DFT results

ZnAl4Sb4S (R3m) by LDA -> calculated smallest valence-to-conduction band gap at the same k-point 0.292 eV
ZnKSO₄F (C2/c) by GW (G₀W₀@r²SCAN) -> calculated smallest valence-to-conduction band gap at the same k-point 7.385 eV
Al₂GaAs₂Sb (I4̄m2) by GW (G₀W₀@PBEsol) -> calculated smallest valence-to-conduction band gap at the same k-point 1.735 eV
ordered CuGaS₁.₅Se₀.₅ (Cm) by MS-B86bl -> calculated smallest valence-to-conduction band gap at the same k-point 0.544 eV; vs experimental value: CuGaS1.5Se0.5 (alloy, I-42d): optical gap 2.14 eV (absorption)
CaLi₂Na₂P₂ (R3̄m), in the Na₂Li₂SrP₂ lattice by HSE06 -> calculated smallest valence-to-conduction band gap at the same k-point 1.684 eV
BaSrCa2P2O (I4mm), -1% uniaxial strain along [001] by PBEsol -> calculated smallest valence-to-conduction band gap at the same k-point 0.651 eV
Si6GeC5 (P31m), +4.5% shear strain between [1-100] and [0001] by TPSS -> calculated smallest valence-to-conduction band gap at the same k-point 1.389 eV
ordered CdS₀.₂Se₀.₆Te₀.₂ (Imm2) by MN15 -> calculated smallest valence-to-conduction band gap at the same k-point 2.303 eV
Al5P3Sb2 (R3m) by HSE06 -> calculated smallest valence-to-conduction band gap at the same k-point 1.193 eV, hole effective mass mh* harmonically averaged over directions 0.294 m0
ScAsSe3 (P21/m) by rev-vdW-DF2 -> calculated smallest valence-to-conduction band gap at the same k-point 0.884 eV
SrLa2TiO6 (C2/m) by HSE06 -> calculated smallest valence-to-conduction band gap at the same k-point 4.880 eV
InCu₂TlCl₆ (R3̄), at 2 gigapascals by WC -> calculated smallest valence-to-conduction band gap at the same k-point 1.532 eV
GaAlS2Se (Cm), +2.4% uniaxial strain along [010], other dimensions held by LDA -> calculated smallest valence-to-conduction band gap at the same k-point 1.776 eV
iron pyrite (FeS₂), at 5 gigapascals by DSH -> calculated smallest valence-to-conduction band gap at the same k-point 2.751 eV
chalcopyrite-type CuPN₂, uniaxial [001] strain of +0.8% by PBEsol -> calculated smallest valence-to-conduction band gap at the same k-point 2.037 eV
Ga5PAs3Sb (Imm2) by r²SCAN -> calculated smallest valence-to-conduction band gap at the same k-point 0.733 eV